First-principles data

According to HSE06@PBE, a neutral Sn vacancy (next to 3 S and 3 Se) in a sheet of Sn3S4Se2 (27-atom cell) (remark: doubtful) has an ionization potential of 6.0 eV. At the PET-OMAD-S (machine-learned potential) level, the (1 1 1) surface plane of HgPt3 [Pm-3m] (4.6 Å film) shows a surface energy of 1.2 J/m². At the DFT-HSE06 level, Ti substituting for Al in Al2As6Ga3Sc [P31m] (1 in 6) (remark: doubtful) shows a net spin moment of the cell of 0.994 μB. According to DFT-PBE, FePCl [Pmn21] has a lattice constant a of 3.301 Å, a lattice constant b of 5.172 Å and a lattice constant c of 5.444 Å. At the PBE+D3 level, a neutral Sb vacancy (site 1 of 3) in In5As2Sb3 [Cm] (30-atom cell, from the pure elements) (remark: doubtful: it includes the strain energy of another functional's geometry) shows a formation energy of 2.1 eV. According to PBE+D3(BJ), AlTe4V [P2/m] has a volume of 25 Å³ per atom. According to revPBE, the (100) surface of NiCu [C2/m] (12.1 Å film) (remark: doubtful: it includes the strain energy of another functional's geometry) has a surface energy of 1.7 J/m². At the DFT-PBE level, the (1 1 0) surface plane of Li2LuMg [Fm-3m] (5.0 Å film) shows a density of states within about 0.2 eV of the Fermi level of 0.979 states/eV per atom. At the PET-MAD-S 1.6 (machine-learned potential) level, Ge4Pt [P4/nbm] shows a formation energy of 0.0 eV per atom. According to MACE-MPA-0 (machine-learned potential), IrO4Sn [I4_1md] has a formation energy of -1.3 eV per atom. According to WC, the (1 0 0) surface plane of BNi2 [I4/mcm] (9.8 Å film) has a density of states within about 0.2 eV of the Fermi level of 0.711 states/eV per atom. At the RPBE level, a neutral Al-on-As antisite defect in Al6As3N2P [P31m] (36-atom cell) shows a calculated gap between filled and empty levels of 0.000 eV. According to DFT-PBE, a neutral Ge-on-Ti antisite defect (site 1 of 2) in GeO8Ti2V [Cmm2] (24-atom cell) has a mean outward shift of the defect site's first shell of neighbours of -0.036 Å and a largest shift of a host atom of 0.052 Å. According to DFT-PBEsol, the (0 1 0) surface plane of AsClFe [Pmn2_1] (22.9 Å film) (remark: doubtful) has a surface energy of 1.8 J/m². At the optB88-vdW level, I6PbSn [R3] shows a mean electron effective mass of 0.87 electron masses. According to PET-OMat-S (machine-learned potential), the (0 1 0) surface plane of MnP-type GeNi (6.9 Å film) has a surface energy of 1.4 J/m². At the PET-OMAD-S (machine-learned potential) level, the (010) surface of M'-YTaO4 [P2/c] (5.5 Å film) shows a surface energy of 0.7 J/m². According to DFT (LDA), the (11-20) surface plane of NiPtRu2 [P3m1] (4.0 Å film) (remark: doubtful: it includes the strain energy of another functional's geometry) has a surface energy of 3.4 J/m². At the DFT-PBEsol level, a neutral Br interstitial in rock-salt BrRb [Fm-3m] (32-atom cell) shows a net spin moment of the cell of 1 μB and a largest spin moment on one atom of 0.277 μB. According to revPBE, the (0 0 1) surface plane of beta-Co (8.7 Å film) has a work function of 4.2 eV. In experiments on Co (fcc, Fm-3m), the work function is 5 eV. At the DFT-PBEsol level, NbTa2Te6 [C2/m] shows a volume of 26 Å³ per atom. At the DFT (LDA) level, Ba4PbS8Sn3 [P1] shows a volume of 28 Å³ per atom. According to DFT-r2SCAN, the (0 0 1) surface plane of geversite (PtSb2) (9.7 Å film) (remark: doubtful: it includes the strain energy of another functional's geometry) has a surface energy of 0.9 J/m². At the DFT-PBEsol level, Ag2Cu3Mg3 [C222] shows a density of 6.537 g/cm³, a mean distance to the nearest neighbour of 2.687 Å, a lattice constant a of 5.446 Å, a lattice constant b of 8.156 Å, a lattice constant c of 5.482 Å and a mean distance from Cu to its 12 nearest neighbours of 2.780 Å.